First-principles data

| compound | symmetry | system | theory | remark | result | measured |
|---|---|---|---|---|---|---|
| AlBNP | Pmm2 | - | PBEsol | - | DOS within ~0.2 eV of EF 0.168 states/eV per atom; average band velocity magnitude at EF 8.394 10⁵ m/s | - |
| barium magnesium copper arsenide Ba3Mg2Cu2As4 | P-3m1 | - | r2SCAN | - | formation enthalpy -1.02 eV per atom | - |
| InAu2Sb | R-3m | - | r2SCAN | without LO-TO splitting | highest Γ-point phonon frequency 118 1/cm | - |
| intermetallic Ni6Ga4MgAl | I4/mmm | - | PBEsol | - | elastic stiffness constant C33 182.2 GPa; elastic stiffness constant C44 99.73 GPa; ν (Hill average) 0.344; longitudinal sound velocity vl (polycrystalline) 5.401 km s⁻¹; vt (polycrystal) 2.634 km s⁻¹; Debye temperature from elastic wave velocities 383.8 K | - |
| CsPSSe2 | Immm | uniaxial strain ∥ [100]: -1.6% | PBEsol | - | strain energy Es 0.831 meV per atom; σ (uniaxial, tension positive) -0.542 GPa | - |
| intermetallic MgTi2Mo | P4/mmm | - | N12 | - | elastic stiffness constant C44 -13.88 GPa | - |
| intermetallic TaAu5 | C2/m | under an applied pressure of 12 GPa | r2SCAN | - | largest Au–ligand distance in the first coordination shell 3.026 Å; change in cell volume -6.232 % | - |
| intermetallic Sc4HfTiIr6 | C2/m | (100) in-plane biaxial strain of +1% | HSE06 | - | cell volume per atom 16.6 Å3/atom | - |
| Na2ClI | I-42d | - | PET-OMat-S (machine-learned potential) | - | cell volume per atom 37.4 Å3/atom | - |
| Zr2N | P-3m1 | - | r2SCAN | - | frequency of the lowest Γ-point optical mode (negative values denote imaginary frequencies) 146.1 1/cm | - |
| Sn4SiGe5 | R3m | under an applied pressure of 1 GPa | r2SCAN | - | calculated band gap 0.00 eV | - |
| intermetallic Ti3TaNi2 | Fmm2 | - | EAM (force field) | without LO-TO splitting | highest Γ-point phonon frequency 332 1/cm | - |
| Zn4Se3Te | P3m1 | - | TASK | - | effective mass of electrons 0.17 m₀ | - |
| GdSnAl3 | I4mm | on the lattice of GdGaAl3 | r2SCAN | - | magnetic moment 1.44 μB/atom | - |
| polar orthorhombic HfO2 | Pca21 | (001) in-plane biaxial strain of -3% | PET-OMAD-S (machine-learned potential) | - | directionally averaged lattice thermal conductivity κL at 300 K 13.11 W/m·K; lattice thermal conductivity (κxx + κyy + κzz)/3 at 300 K with one isotope per element 13.16 W/m·K | unstrained HfO2 (phase not stated): thermal conductivity = 1.7 W/(m K) (typical insulator ceramic) |
| potassium sodium antimonide K2NaSb | F-43m | - | PET-OMat-S (machine-learned potential) | - | bulk modulus 15 GPa | - |